Relaxed structures from a DFT study of Al(iPr-amd)Cl2 adsorbed on Al-terminated Ni2Al3(10-11)

They can include metastable forms and reference structures, such as a clean host or a free molecule. Learned potentials proposed many of the starting structures, and made any amorphous part.

A slab (Al97C8Cl2H17N2Ni48), relaxed in rev-vdW-DF2 with the first 80 atoms held:
174
Lattice="14.4624 0 0 -5.5086 13.3723 0 0 0 27.5" pbc="T T F"
Al 3.022 0.398 6
Al 11.372 2.069 6
Al 5.26 3.741 6
Al -0.852 5.412 6
Al 7.498 7.084 6
Al 1.386 8.755 6
Al 9.737 10.427 6
Al 3.625 12.099 6
Al 5.679 1.039 6.108
Al 8.526 1.554 6.054
Al -0.432 2.711 6.108
Al 2.414 3.226 6.054
Al 7.918 4.382 6.108
Al 10.764 4.897 6.054
Al 1.806 6.054 6.108
Al 4.652 6.569 6.054
Al 10.156 7.725 6.108
Al -1.46 8.24 6.054
Al 4.044 9.397 6.108
Al 6.891 9.912 6.054
Al -2.068 11.068 6.108
Al 0.779 11.583 6.054
Al 6.283 12.74 6.108
Al -5.333 13.255 6.054
Ni 1.365 1.507 7.418
Ni 9.716 3.178 7.418
Ni 3.604 4.85 7.418
Ni -2.508 6.521 7.418
Ni 5.842 8.193 7.418
Ni -0.27 9.864 7.418
Ni 8.081 11.536 7.418
Ni 1.969 13.207 7.418
Ni 10.133 0.478 7.528
Ni 4.022 2.149 7.528
Ni 12.372 3.821 7.528
Ni 6.26 5.492 7.528
Ni 0.148 7.164 7.528
Ni 8.498 8.835 7.528
Ni 2.386 10.507 7.528
Ni -3.725 12.178 7.528
Al 5.819 0.945 8.839
Al -0.292 2.617 8.839
Al 8.058 4.288 8.839
Al 1.946 5.96 8.839
Al 10.296 7.631 8.839
Al 4.184 9.303 8.839
Al -1.928 10.974 8.839
Al 6.423 12.646 8.839
Al 2.973 0.43 8.892
Al 8.477 1.587 8.946
Al 11.324 2.102 8.892
Al 2.365 3.258 8.946
Al 5.212 3.773 8.892
Al 10.716 4.929 8.946
Al -0.9 5.445 8.892
Al 4.604 6.601 8.946
Al 7.45 7.116 8.892
Al -1.508 8.273 8.946
Al 1.338 8.788 8.892
Al 6.843 9.944 8.946
Al 9.689 10.459 8.892
Al 0.73 11.616 8.946
Al 3.577 12.131 8.892
Al -5.381 13.287 8.946
Ni 10.275 0.383 10.257
Ni 4.163 2.054 10.257
Ni 12.514 3.726 10.257
Ni 6.402 5.397 10.257
Ni 0.29 7.069 10.257
Ni 8.64 8.74 10.257
Ni 2.529 10.412 10.257
Ni -3.583 12.083 10.257
Ni 12.932 1.025 10.366
Ni 6.82 2.696 10.366
Ni 0.708 4.368 10.366
Ni 9.058 6.04 10.366
Ni 2.946 7.711 10.366
Ni -3.166 9.383 10.366
Ni 5.185 11.054 10.366
Ni -0.927 12.726 10.366
Al 8.604 1.492 11.639
Al 0.863 11.537 11.636
Al -5.256 13.227 11.639
Al 2.93 0.446 11.748
Al 5.779 0.967 11.745
Al 2.511 3.158 11.688
Al 8.044 4.297 11.706
Al 10.845 4.858 11.654
Al 4.712 6.497 11.652
Al 10.265 7.648 11.703
Al -1.37 8.177 11.687
Al 1.302 8.848 11.737
Al 4.17 9.294 11.706
Al 6.97 9.857 11.659
Al -1.937 10.987 11.694
Al 6.408 12.673 11.724
Al 11.279 2.12 11.788
Al -0.344 2.655 11.769
Al 5.184 3.801 11.761
Al -0.961 5.471 11.754
Al 1.881 6.002 11.786
Al 7.4 7.139 11.781
Al 9.639 10.503 11.761
Al 3.55 12.144 11.793
Ni 0.884 4.26 13.145
Ni -3.031 9.3 13.143
Ni 1.307 1.57 13.248
Ni 7.018 2.558 13.197
Ni 9.211 5.926 13.203
Ni 5.343 10.938 13.203
Ni -0.717 12.583 13.209
Ni 13.152 0.94 13.278
Ni 9.646 3.268 13.289
Ni 3.523 4.854 13.272
Ni -2.603 6.648 13.254
Ni 3.116 7.527 13.272
Ni 5.736 8.248 13.302
Ni -0.393 9.889 13.263
Ni 7.986 11.608 13.285
Ni 1.905 13.232 13.292
Al 3.12 0.471 14.414
Al 8.869 1.365 14.399
Al 5.211 3.605 14.439
Al 7.788 4.444 14.447
Al 11.071 4.799 14.448
Al -0.774 5.614 14.379
Al 4.972 6.301 14.398
Al 1.194 8.442 14.354
Al 3.824 9.464 14.407
Al -2.176 11.148 14.443
Al 1.12 11.252 14.378
Al -4.96 13.048 14.369
Al 5.705 1.014 14.532
Al 11.483 2.179 14.487
Al 7.519 7.108 14.494
Al 10.097 7.759 14.468
Al 7.107 9.766 14.451
Al 9.716 10.392 14.462
Al 3.651 12.087 14.524
Al 6.188 12.838 14.458
Al 2.53 3.107 14.626
Al -0.299 2.789 14.704
Al -1.47 8.249 14.721
Al 1.903 5.834 14.797
H 14.071 0.327 16.393
C 1.838 3.502 16.545
N 0.35 3.079 16.609
H 3.247 7.425 16.568
Al -0.191 4.957 16.744
N 1.771 5.056 16.7
Cl -1.824 8.849 16.82
H 1.138 0.417 17.34
H 2.787 1.722 17.292
H 3.811 3.143 17.336
C 0.063 0.643 17.353
H 13.142 2.256 17.47
C 2.78 2.801 17.513
C 2.738 7.199 17.518
H 1.745 7.68 17.498
C -0.232 2.119 17.624
H 3.63 5.263 17.689
C 2.617 5.697 17.767
H 14.056 0.016 18.127
H 3.321 7.667 18.324
Cl -1.433 5.489 18.416
H 2.565 2.924 18.581
C 0.037 2.411 19.108
C 2.098 5.508 19.197
H -0.014 3.479 19.34
H 1.162 6.068 19.344
H 1 2.004 19.441
H 1.91 4.464 19.462
H -0.747 1.916 19.701
H 2.843 5.901 19.905

A slab (Al97C8Cl2H17N2Ni48), relaxed in rev-vdW-DF2 with the first 80 atoms held:
174
Lattice="14.4624 0 0 -5.5086 13.3723 0 0 0 27.5" pbc="T T F"
Al 3.022 0.398 6
Al 11.372 2.069 6
Al 5.26 3.741 6
Al -0.852 5.412 6
Al 7.498 7.084 6
Al 1.386 8.755 6
Al 9.737 10.427 6
Al 3.625 12.099 6
Al 5.679 1.039 6.108
Al 8.526 1.554 6.054
Al -0.432 2.711 6.108
Al 2.414 3.226 6.054
Al 7.918 4.382 6.108
Al 10.764 4.897 6.054
Al 1.806 6.054 6.108
Al 4.652 6.569 6.054
Al 10.156 7.725 6.108
Al -1.46 8.24 6.054
Al 4.044 9.397 6.108
Al 6.891 9.912 6.054
Al -2.068 11.068 6.108
Al 0.779 11.583 6.054
Al 6.283 12.74 6.108
Al -5.333 13.255 6.054
Ni 1.365 1.507 7.418
Ni 9.716 3.178 7.418
Ni 3.604 4.85 7.418
Ni -2.508 6.521 7.418
Ni 5.842 8.193 7.418
Ni -0.27 9.864 7.418
Ni 8.081 11.536 7.418
Ni 1.969 13.207 7.418
Ni 10.133 0.478 7.528
Ni 4.022 2.149 7.528
Ni 12.372 3.821 7.528
Ni 6.26 5.492 7.528
Ni 0.148 7.164 7.528
Ni 8.498 8.835 7.528
Ni 2.386 10.507 7.528
Ni -3.725 12.178 7.528
Al 5.819 0.945 8.839
Al -0.292 2.617 8.839
Al 8.058 4.288 8.839
Al 1.946 5.96 8.839
Al 10.296 7.631 8.839
Al 4.184 9.303 8.839
Al -1.928 10.974 8.839
Al 6.423 12.646 8.839
Al 2.973 0.43 8.892
Al 8.477 1.587 8.946
Al 11.324 2.102 8.892
Al 2.365 3.258 8.946
Al 5.212 3.773 8.892
Al 10.716 4.929 8.946
Al -0.9 5.445 8.892
Al 4.604 6.601 8.946
Al 7.45 7.116 8.892
Al -1.508 8.273 8.946
Al 1.338 8.788 8.892
Al 6.843 9.944 8.946
Al 9.689 10.459 8.892
Al 0.73 11.616 8.946
Al 3.577 12.131 8.892
Al -5.381 13.287 8.946
Ni 10.275 0.383 10.257
Ni 4.163 2.054 10.257
Ni 12.514 3.726 10.257
Ni 6.402 5.397 10.257
Ni 0.29 7.069 10.257
Ni 8.64 8.74 10.257
Ni 2.529 10.412 10.257
Ni -3.583 12.083 10.257
Ni 12.932 1.025 10.366
Ni 6.82 2.696 10.366
Ni 0.708 4.368 10.366
Ni 9.058 6.04 10.366
Ni 2.946 7.711 10.366
Ni -3.166 9.383 10.366
Ni 5.185 11.054 10.366
Ni -0.927 12.726 10.366
Al 2.509 3.161 11.643
Al 4.723 6.515 11.637
Al 0.857 11.531 11.648
Al -5.255 13.209 11.636
Al 5.786 0.967 11.739
Al 8.606 1.506 11.65
Al -0.322 2.632 11.708
Al 8.053 4.305 11.72
Al 10.863 4.844 11.713
Al -0.964 5.486 11.689
Al 1.914 5.985 11.716
Al -1.366 8.168 11.719
Al 4.155 9.32 11.704
Al 6.969 9.857 11.663
Al 9.644 10.506 11.745
Al -1.926 10.96 11.696
Al 6.394 12.666 11.705
Al 2.942 0.439 11.783
Al 11.276 2.132 11.776
Al 5.189 3.799 11.778
Al 7.392 7.139 11.753
Al 10.253 7.661 11.751
Al 1.294 8.822 11.787
Al 3.543 12.155 11.788
Ni 13.12 0.91 13.204
Ni 7.01 2.577 13.215
Ni 0.893 4.244 13.157
Ni 9.231 5.95 13.226
Ni -2.58 6.583 13.238
Ni 3.112 7.584 13.203
Ni -3.015 9.251 13.232
Ni 5.335 10.952 13.21
Ni -0.739 12.593 13.222
Ni 1.298 1.552 13.269
Ni 3.54 4.895 13.267
Ni 5.72 8.269 13.26
Ni 7.961 11.613 13.254
Ni 1.898 13.257 13.291
Ni 9.664 3.317 13.358
Ni -0.426 9.86 13.366
Al -0.824 5.419 14.318
Al 8.865 1.387 14.408
Al 2.63 3.085 14.449
Al 7.791 4.486 14.443
Al 4.96 6.372 14.408
Al 7.523 7.164 14.428
Al 3.866 9.463 14.441
Al 9.648 10.349 14.405
Al -2.259 11.173 14.377
Al 1.083 11.319 14.395
Al 6.17 12.864 14.448
Al -5.007 13.022 14.399
Al 3.082 0.445 14.496
Al 5.667 1.051 14.514
Al 11.472 2.235 14.454
Al -0.439 2.749 14.464
Al 5.255 3.682 14.491
Al 1.788 6.033 14.488
Al 1.251 8.583 14.475
Al 7.067 9.785 14.474
Al 3.638 12.101 14.519
Al 10.158 7.717 14.609
Al 10.946 4.961 14.745
Al -1.469 8.061 14.814
C 10.744 7.308 16.538
H 9.047 4.569 16.564
H -1.382 10.557 16.619
N 10.832 5.721 16.692
N -2.196 7.714 16.729
H 11.196 3.18 17.006
H -3.128 10.39 16.994
Cl -0.216 4.795 17.214
H 0.272 8.827 17.237
H 8.797 7.736 17.346
C 9.787 4.834 17.357
H 9.913 9.077 17.423
C -2.115 10.219 17.378
Al -1.974 5.995 17.575
C 9.844 7.988 17.556
C 10.498 3.543 17.778
C -1.842 8.769 17.77
H 9.759 2.746 17.955
C -0.359 8.628 18.119
H 8.201 6.08 18.25
H -1.977 10.87 18.255
C 8.949 5.334 18.537
H -0.101 7.631 18.505
H 10.062 7.752 18.609
H 11.064 3.699 18.709
H -2.424 8.552 18.679
H 8.398 4.462 18.924
H -0.092 9.358 18.897
H 9.569 5.725 19.353
Cl -2.18 6.072 19.717

A slab (Al97C8Cl2H17N2Ni48), relaxed in rev-vdW-DF2 with the first 80 atoms held:
174
Lattice="14.4624 0 0 -5.5086 13.3723 0 0 0 27.5" pbc="T T F"
Al 3.022 0.398 6
Al 11.372 2.069 6
Al 5.26 3.741 6
Al -0.852 5.412 6
Al 7.498 7.084 6
Al 1.386 8.755 6
Al 9.737 10.427 6
Al 3.625 12.099 6
Al 5.679 1.039 6.107
Al 8.526 1.554 6.054
Al -0.432 2.711 6.107
Al 2.414 3.226 6.054
Al 7.918 4.382 6.107
Al 10.764 4.897 6.054
Al 1.806 6.054 6.107
Al 4.652 6.569 6.054
Al 10.156 7.725 6.107
Al -1.46 8.24 6.054
Al 4.044 9.397 6.107
Al 6.891 9.912 6.054
Al -2.068 11.068 6.107
Al 0.779 11.583 6.054
Al 6.283 12.74 6.107
Al -5.333 13.255 6.054
Ni 1.365 1.507 7.418
Ni 9.716 3.178 7.418
Ni 3.604 4.85 7.418
Ni -2.508 6.521 7.418
Ni 5.842 8.193 7.418
Ni -0.27 9.864 7.418
Ni 8.081 11.536 7.418
Ni 1.969 13.207 7.418
Ni 10.133 0.478 7.528
Ni 4.022 2.149 7.528
Ni 12.372 3.821 7.528
Ni 6.26 5.492 7.528
Ni 0.148 7.164 7.528
Ni 8.498 8.835 7.528
Ni 2.386 10.507 7.528
Ni -3.725 12.178 7.528
Al 5.819 0.945 8.839
Al -0.292 2.617 8.839
Al 8.058 4.288 8.839
Al 1.946 5.96 8.839
Al 10.296 7.631 8.839
Al 4.184 9.303 8.839
Al -1.928 10.974 8.839
Al 6.423 12.646 8.839
Al 2.973 0.43 8.892
Al 8.477 1.587 8.946
Al 11.324 2.102 8.892
Al 2.365 3.258 8.946
Al 5.212 3.773 8.892
Al 10.716 4.929 8.946
Al -0.9 5.445 8.892
Al 4.604 6.601 8.946
Al 7.45 7.116 8.892
Al -1.508 8.273 8.946
Al 1.338 8.788 8.892
Al 6.843 9.944 8.946
Al 9.689 10.459 8.892
Al 0.73 11.616 8.946
Al 3.577 12.131 8.892
Al -5.381 13.287 8.946
Ni 10.275 0.383 10.257
Ni 4.163 2.054 10.257
Ni 12.514 3.726 10.257
Ni 6.402 5.397 10.257
Ni 0.29 7.069 10.257
Ni 8.64 8.74 10.257
Ni 2.529 10.412 10.257
Ni -3.583 12.083 10.257
Ni 12.932 1.025 10.366
Ni 6.82 2.696 10.366
Ni 0.708 4.368 10.366
Ni 9.058 6.04 10.366
Ni 2.946 7.711 10.366
Ni -3.166 9.383 10.366
Ni 5.185 11.054 10.366
Ni -0.927 12.726 10.366
Al 8.597 1.497 11.638
Al 2.491 3.16 11.645
Al 4.74 6.514 11.64
Al 0.858 11.527 11.649
Al -5.255 13.215 11.631
Al 5.79 0.962 11.729
Al 11.263 2.123 11.743
Al 8.027 4.308 11.715
Al 10.857 4.857 11.665
Al 1.915 5.973 11.72
Al 10.277 7.646 11.712
Al -1.369 8.169 11.695
Al 4.165 9.319 11.706
Al 6.975 9.861 11.655
Al -1.94 10.983 11.705
Al 6.408 12.669 11.713
Al 2.944 0.444 11.782
Al -0.348 2.65 11.766
Al 5.179 3.791 11.771
Al -0.948 5.467 11.781
Al 7.412 7.149 11.775
Al 1.3 8.824 11.766
Al 9.648 10.492 11.77
Al 3.545 12.153 11.79
Ni 7.007 2.571 13.201
Ni 0.881 4.223 13.214
Ni 9.213 5.929 13.192
Ni 3.126 7.586 13.178
Ni -3.014 9.278 13.175
Ni 5.344 10.948 13.198
Ni -0.738 12.602 13.21
Ni 13.156 0.921 13.26
Ni 1.308 1.557 13.27
Ni 9.632 3.267 13.259
Ni 3.55 4.901 13.251
Ni -2.585 6.608 13.279
Ni 5.748 8.262 13.281
Ni -0.392 9.888 13.302
Ni 7.981 11.594 13.272
Ni 1.895 13.253 13.296
Al 8.87 1.372 14.4
Al 11.466 2.204 14.393
Al 2.685 3.073 14.427
Al 4.922 6.393 14.429
Al 1.299 8.616 14.442
Al 3.898 9.449 14.448
Al -2.182 11.136 14.448
Al 1.063 11.336 14.413
Al 6.172 12.845 14.439
Al -4.985 13.016 14.362
Al 3.084 0.418 14.495
Al 5.653 1.073 14.496
Al 5.293 3.723 14.485
Al 7.859 4.425 14.486
Al 10.964 4.816 14.525
Al -0.786 5.504 14.467
Al 1.812 6.039 14.485
Al 7.518 7.098 14.483
Al 10.117 7.739 14.487
Al 7.103 9.768 14.456
Al 9.709 10.365 14.473
Al 3.637 12.083 14.519
Al -0.323 2.678 14.702
Al -1.414 8.186 14.718
H 12.579 1.132 16.655
Al -1.433 4.471 16.664
H 0.522 0.14 16.78
N -0.502 2.667 16.814
Cl -1.75 8.415 16.905
Cl 10.956 4.831 17.337
C 13.323 1.435 17.415
H 2.047 1.934 17.37
H 2.245 5.91 17.528
H 0.846 7.019 17.516
C 14.28 0.263 17.623
C 0.424 3.305 17.681
H 8.197 12.701 17.714
C 1.752 2.732 18.062
H 2.53 3.509 18.059
N -0.035 4.471 18.052
C 1.495 6.41 18.162
H 0.422 0.371 18.536
H 11.81 2.523 18.567
C 12.575 1.748 18.71
H 2.025 7.081 18.855
C 0.663 5.399 18.952
H 12.07 0.837 19.064
H 1.714 2.309 19.081
H -1.065 6.689 19.197
H 13.262 2.078 19.507
H 1.332 4.804 19.598
C -0.387 6.089 19.821
H -0.983 5.354 20.381
H 0.104 6.761 20.54

A slab (Al97C8Cl2H17N2Ni48), relaxed in rev-vdW-DF2 with the first 80 atoms held:
174
Lattice="14.4624 0 0 -5.5086 13.3723 0 0 0 27.5" pbc="T T F"
Al 3.022 0.398 6
Al 11.372 2.069 6
Al 5.26 3.741 6
Al -0.852 5.412 6
Al 7.498 7.084 6
Al 1.386 8.755 6
Al 9.737 10.427 6
Al 3.625 12.099 6
Al 5.679 1.039 6.107
Al 8.526 1.554 6.054
Al -0.432 2.711 6.107
Al 2.414 3.226 6.054
Al 7.918 4.382 6.107
Al 10.764 4.897 6.054
Al 1.806 6.054 6.107
Al 4.652 6.569 6.054
Al 10.156 7.725 6.107
Al -1.46 8.24 6.054
Al 4.044 9.397 6.107
Al 6.891 9.912 6.054
Al -2.068 11.068 6.107
Al 0.779 11.583 6.054
Al 6.283 12.74 6.107
Al -5.333 13.255 6.054
Ni 1.365 1.507 7.418
Ni 9.716 3.178 7.418
Ni 3.604 4.85 7.418
Ni -2.508 6.521 7.418
Ni 5.842 8.193 7.418
Ni -0.27 9.864 7.418
Ni 8.081 11.536 7.418
Ni 1.969 13.207 7.418
Ni 10.133 0.478 7.528
Ni 4.022 2.149 7.528
Ni 12.372 3.821 7.528
Ni 6.26 5.492 7.528
Ni 0.148 7.164 7.528
Ni 8.498 8.835 7.528
Ni 2.386 10.507 7.528
Ni -3.725 12.178 7.528
Al 5.819 0.945 8.839
Al -0.292 2.617 8.839
Al 8.058 4.288 8.839
Al 1.946 5.96 8.839
Al 10.296 7.631 8.839
Al 4.184 9.303 8.839
Al -1.928 10.974 8.839
Al 6.423 12.646 8.839
Al 2.973 0.43 8.892
Al 8.477 1.587 8.946
Al 11.324 2.102 8.892
Al 2.365 3.258 8.946
Al 5.212 3.773 8.892
Al 10.716 4.929 8.946
Al -0.9 5.445 8.892
Al 4.604 6.601 8.946
Al 7.45 7.116 8.892
Al -1.508 8.273 8.946
Al 1.338 8.788 8.892
Al 6.843 9.944 8.946
Al 9.689 10.459 8.892
Al 0.73 11.616 8.946
Al 3.577 12.131 8.892
Al -5.381 13.287 8.946
Ni 10.275 0.383 10.257
Ni 4.163 2.054 10.257
Ni 12.514 3.726 10.257
Ni 6.402 5.397 10.257
Ni 0.29 7.069 10.257
Ni 8.64 8.74 10.257
Ni 2.529 10.412 10.257
Ni -3.583 12.083 10.257
Ni 12.932 1.025 10.366
Ni 6.82 2.696 10.366
Ni 0.708 4.368 10.366
Ni 9.058 6.04 10.366
Ni 2.946 7.711 10.366
Ni -3.166 9.383 10.366
Ni 5.185 11.054 10.366
Ni -0.927 12.726 10.366
Al 8.614 1.502 11.629
Al 2.496 3.176 11.643
Al 10.846 4.838 11.642
Al -1.379 8.183 11.644
Al 6.971 9.862 11.645
Al 0.861 11.535 11.647
Al -5.251 13.197 11.641
Al 5.801 0.961 11.704
Al -0.32 2.633 11.72
Al 8.021 4.319 11.732
Al 1.928 5.97 11.709
Al 4.747 6.497 11.715
Al 10.277 7.639 11.706
Al 1.291 8.821 11.75
Al 4.177 9.305 11.712
Al -1.956 10.999 11.714
Al 6.395 12.668 11.72
Al 2.941 0.456 11.785
Al 11.301 2.119 11.766
Al 5.165 3.795 11.778
Al -0.934 5.469 11.779
Al 7.401 7.16 11.761
Al 9.657 10.479 11.79
Al 3.54 12.152 11.784
Ni 13.12 0.898 13.203
Ni 7.018 2.604 13.19
Ni 9.672 3.207 13.221
Ni 0.881 4.242 13.185
Ni 9.225 5.903 13.247
Ni 3.086 7.611 13.193
Ni -2.992 9.269 13.189
Ni 5.364 10.941 13.185
Ni -0.751 12.621 13.21
Ni 1.288 1.565 13.277
Ni 3.538 4.949 13.317
Ni -2.593 6.575 13.268
Ni -0.373 9.934 13.267
Ni 7.993 11.58 13.274
Ni 1.878 13.271 13.275
Ni 5.72 8.179 13.38
Al 5.594 1.155 14.435
Al 8.809 1.366 14.398
Al 2.722 3.058 14.413
Al 11.042 4.706 14.42
Al 1.687 6.099 14.445
Al 10.065 7.78 14.438
Al -1.218 8.066 14.433
Al 1.363 8.754 14.43
Al 3.948 9.485 14.434
Al 7.158 9.698 14.409
Al 1.045 11.411 14.431
Al -5.053 13.062 14.421
Al 3.045 0.403 14.505
Al 11.404 2.047 14.482
Al -0.484 2.748 14.488
Al 5.355 3.859 14.468
Al -0.846 5.391 14.497
Al 7.445 6.964 14.471
Al 9.738 10.392 14.515
Al -2.157 11.127 14.474
Al 3.646 12.099 14.505
Al 6.23 12.772 14.488
Al 8.038 4.273 14.588
Al 4.59 6.542 14.795
Al 6.41 5.326 16.655
N 4.621 6.458 16.843
H 2.578 8.26 16.765
Cl 8.252 3.794 16.941
H 5.173 8.45 17.035
Cl 7.791 7.021 17.186
H 4.411 1.952 17.318
H 2.062 5.827 17.377
C 4.146 5.372 17.609
C 4.538 7.762 17.622
H 6.155 2.004 17.674
C 3.126 8.347 17.715
H 2.405 4.132 17.812
N 5.121 4.56 17.927
C 2.709 5.177 17.98
H 3.188 9.417 17.963
C 5.152 2.078 18.12
H 2.531 7.856 18.5
H 5.03 1.256 18.84
C 4.974 3.413 18.838
H 2.537 5.404 19.046
C 5.105 7.651 19.041
H 6.112 7.222 19.07
H 3.959 3.449 19.266
H 5.156 8.66 19.478
H 7.013 3.564 19.585
H 4.443 7.051 19.686
C 5.985 3.593 19.974
H 5.836 4.551 20.491
H 5.869 2.781 20.705
